V (vanadium) [Im3̄m], migration of the H interstitial, rate-limiting transition state for 3D diffusion, H adjacent to 5 V | r²SCAN (remark: run without spin, though r2SCAN would give the crystal moments) | nearest H–V separation 1.72 angstrom | d(H–nearest ideal V site) 1.54 angstrom | jump length λ of the hydrogen atom 1.06 angstrom
V₂N (divanadium nitride) [P3̄1m], H interstitial (Hᵢ), another low-lying interstitial site, hydrogen adjacent to 6 vanadium and 2 nitrogen atoms, 1.96 Å from the nearest vanadium position in the perfect crystal | r²SCAN | nearest H–V separation 1.97 angstrom | nearest H–N separation 2.31 angstrom